1. Cs2SrPbSb2 (Ibam, no. 72): r2SCAN+rVV10 mean Bader basin volume (Cs) 45.0 Å³, mean Bader basin volume (Sr) 23.1 Å³, mean Bader basin volume (Pb) 34.5 Å³, mean Bader basin volume (Sb) 59.2 Å³
2. NH4CsBr2 (I41/amd, no. 141): HSE06 calculated least direct gap 5.19 eV, calculated band gap with spin-orbit coupling 5.04 eV, calculated least direct gap with spin-orbit coupling 5.04 eV
3. EuOI (P4/nmm, no. 129): r2SCAN+rVV10 magnetisation 0.95 T, spin polarisation at Fermi level 97 %
4. Hf2ZrMn (Cmcm, no. 63): r²SCAN (remark: With all its spins parallel, the crystal lies 21 meV per spin above this order in r2SCAN, which is far less than in the model. So its spins don't follow the model, and none of these values can be relied on) mean spins with what they induce (Mn) 2.78 μB
5. Ag2AuGe (C2/c, no. 15): r²SCAN permittivity at 633 nm (ε1) -17, permittivity at 633 nm (ε2) 16
6. Li2CeScSe4 (P2/m, no. 10): r²SCAN electron mass (along b) 0.58 m_e, electron mass (at 9° from the normal to the ab plane) 0.63 m_e, electron mass (at 9° from a) 1.0 m_e
7. Zr2V12P7 (P-6): r²SCAN volume 13.4 Å³ per atom
8. SrBiSe3 (C2/m, no. 12): r2SCAN+rVV10 field gradient Vzz (Sr) 4.92 ×10²¹ V/m², field gradient's asymmetry (Sr) 0.62, quadrupole coupling size (Sr) 36.3 MHz, highest NQR line (Sr) 5.86 MHz, field gradient Vzz (Bi) -30.2 ×10²¹ V/m², field gradient's asymmetry (Bi) 0.23
9. Cu2GeTe2S (Imm2, no. 44): HSE06 calculated band gap 0.00 eV
10. Cs2SiBr6 (Fm-3m): r2SCAN+rVV10 shifted to the HSE06 gap refractive index at long wavelengths 1.87, electronic permittivity 3.49, refractive index at 589 nm 1.91, onset of direct absorption at 1 per μm 3.23 eV, calculated onset above band gap 0.53 eV, onset of direct absorption at 10 per μm 6.38 eV
11. Ba2SnTe2S2 (P21/m): r2SCAN + spin-orbit coupling valence spin splitting 0.00 meV, valence spin splitting coefficient α 0.00 eV Å, conduction spin splitting 0.00 meV, conduction spin splitting coefficient α 0.00 eV Å
12. MgPdPtAl (F-43m): r²SCAN absorption of a small sphere in water (400 to 700 nm) 34 μm²/μm³, absorption of a small sphere in water (700 to 1350 nm) 1.9 μm²/μm³
13. Sc6RuPd (I4/mmm, no. 139): r²SCAN mean Bader basin volume (Sc) 18.3 Å³, mean Bader basin volume (Ru) 31.4 Å³, mean Bader basin volume (Pd) 28.0 Å³
14. CaPd3Cu8 (P3m1, no. 156): r²SCAN absorption of a small sphere in water (400 to 700 nm) 18 μm²/μm³, absorption of a small sphere in water (700 to 1350 nm) 5.6 μm²/μm³
15. NiSe3O9 (Cc, no. 9): r2SCAN+U shifted to the HSE06 gap onset of direct absorption at 1 per μm 4.26 eV, calculated onset above band gap 0.09 eV, onset of direct absorption at 10 per μm 4.41 eV, direct absorption at 589 nm 0.00 per μm, efficiency of an ideal solar cell 0.5 μm thick by direct absorption 0.0 %
16. HfV4Mn5 (P4/mmm): r²SCAN absorption of a small sphere in water (400 to 700 nm) 11 μm²/μm³, absorption of a small sphere in water (700 to 1350 nm) 6.0 μm²/μm³